Within r2SCAN with HSE06 band edges, La_Ca in Ca3Cu2Zn2As4 (P-3m1) (site 1a at 0 0 0) is found to have an E(+1/0) - E_VBM of 0.35 eV and an E_CBM - E(+1/0) of 0.32 eV. Within DD-RSH-CAM, v_Se in Bi2Ge2Se5 (P-3m1) (site 2d at 1/3 2/3 0.41) (remark: further charges may be stable; By its imaginary polar vibration the perfect crystal would distort at 0 K, and these numbers are for the undistorted form) is found to have an E(+2/+1) - E_VBM of 0.61 eV and an E_CBM - E(+2/+1) of 0.01 eV. Within r2SCAN, v_Fe^{0} in Fe7Ir (P4/mmm) (site 1b at 0 0 0.5, Fe-rich) is found to have an unrelaxed E_form of 2.16 eV and a ΔM_net of -1.7 μB. Within r2SCAN with HSE06 band edges, Ga_N in Ca3Ga2N4 (C2/c) (site 8f at 0.12 0.33 0.02) (remark: further charges may be stable) is found to have an E(+4/+2) - E_VBM of 0.66 eV, an E_CBM - E(+4/+2) of 2.52 eV, an E(+2/+1) - E_VBM of 0.84 eV, an E_CBM - E(+2/+1) of 2.33 eV, an E(+1/0) - E_VBM of 1.25 eV and an E_CBM - E(+1/0) of 1.93 eV. Within r2SCAN+rVV10, v_S^{0} in zirconium trisulphide (ZrS3) (Cmcm) (site 8g at 0.2 0.91 0.25, S-rich) is found to have a formation enthalpy of 0.61 eV. Within r2SCAN, the (11-21) ErPdTl surface (P-62m) (half a layer of Pd termination above 2 Pd) is found to have a vacuum work function of 3.72 eV. Within r2SCAN+U+rVV10, AgCrF6 (P-1) is found to have a local magnetic moment on Ag of -0.57 μB and a local magnetic moment on Cr of 1.58 μB. Within r2SCAN+rVV10 with HSE06 band edges, interstitial Mg in Mg3HgTe4 (P-43m) (remark: further charges may be stable) is found to have an E(+2/+1) - E_VBM of 1.89 eV, an E_CBM - E(+2/+1) of 0.10 eV, an E(+1/0) - E_VBM of 1.96 eV and an E_CBM - E(+1/0) of 0.02 eV. Ca on Hf's site next to Lu on Hf's site in monoclinic HfO2 (P21/c) was studied in PBE0 (remark: the host may rearrange around Ca_Hf–Lu_Hf(+1); the host may rearrange around Ca_Hf(0)), where its complex binding energy ((Ca_Hf–Lu_Hf)^{+1} from Ca_Hf^{0} + Lu_Hf^{+1}, energy cost of separating the pair) equals 0.87 eV. Li on Ca's site in Ca6SnO8 (Fm-3m) (in the growth that favours it most) was studied in r2SCAN with HSE06 band edges, where its midgap formation energy equals 0.50 eV. Within r2SCAN, Ge_Ga–Ca_Ga in wurtzite gallium(III) nitride (P63mc) is found to have an E(+1/0) - E_VBM of -0.14 eV. Within r2SCAN+rVV10, Cu2TcCl6 (R-3) is found to have an E_exf of 18.4 meV/Å², an E_exfoliation of 68 meV/atom, a monolayer ionization energy of 6.16 eV and a monolayer electron affinity χ of 5.31 eV. The (121) surface of Sr4Te3S (P2/c) (ending in Sr over Sr2Te3S) was studied in r2SCAN+rVV10, where its E_surf equals 0.44 J m⁻². Eu_Hg in AgCuHgSiS4 (I-4) was studied in DD-RSH-CAM, where its E(+1/0) - E_VBM equals 0.42 eV and its E_CBM - E(+1/0) equals 1.48 eV. Within r2SCAN+rVV10 with HSE06 band edges, C on Sb's site in Ga4Sb3As (I-42m) (site 4d at 0 0.5 0.25) is found to have an E(0/−1) - E_VBM of 0.02 eV and an E_CBM - E(0/−1) of 0.85 eV. Si vacancy in Na2MgSi5O12 (P2/c) (site 2f at 0.5 0.85 0.25) was studied in r2SCAN with HSE06 band edges, where its zero-phonon line for electron capture in charge state -3 equals 2.23 eV, its reorganization energy for electron capture by the q = -3 defect equals 1.89 eV, its ⟨ħω⟩ (e⁻ capture, initial q = -3) equals 69 meV and its classical barrier for nonradiative electron capture in the -3 charge state equals 0.02 eV.